MnPtIrO6 [P-31c] by r2SCAN+U → log moment slope with log volume 1.11, hydrostatic bulk modulus 97.9 GPa
YbBi2O4Br [P4/mmm] by r2SCAN → gap slope with pressure 20.2 meV/GPa, calculated gap slope with log volume -1.37 eV, calculated least direct gap slope with log volume -1.39 eV, log moment slope with log volume -0.04, hydrostatic bulk modulus 67.5 GPa
Ni17O4(AsO6)2(AsO4)4 [P2/m] by r2SCAN+U → volume 10.3 Å³/atom
ScZrGa4 intermetallic [Imm2] by r2SCAN → plasma frequency 3.66 eV, rms Fermi velocity 4.93 ×10⁵ m/s, resistivity times mean free path 19.6 ×10⁻¹⁶ Ω m², lowest plasma frequency 2.80 eV, highest plasma frequency 4.09 eV, resistivity times mean free path along best axis 16.4 ×10⁻¹⁶ Ω m²
cesium sodium neptunium fluoride (CsNaNpF6) [P-31c] by r2SCAN+U → mean Bader basin volume (Cs) 38.4 Å³, mean Bader basin volume (Na) 8.3 Å³, mean Bader basin volume (Np) 17.2 Å³, mean Bader basin volume (F) 18.9 Å³
rubidium silver chloride (Rb2Ag3Cl5) [C2/m] by r2SCAN with spin–orbit coupling → valence spin splitting 0.00 meV, valence spin splitting coefficient α 0.00 eV Å, conduction spin splitting 0.00 meV, conduction spin splitting coefficient α 0.00 eV Å
ZrSnSeS3 [Pmn21] by r2SCAN with spin–orbit coupling → r2SCAN gap with the coupling 0.30 eV
zirconium bismuth antimonide (Zr2BiSb) [P63/mmc] by r2SCAN+rVV10 → mean Bader basin volume (Zr) 16.7 Å³, mean Bader basin volume (Bi) 35.6 Å³, mean Bader basin volume (Sb) 33.1 Å³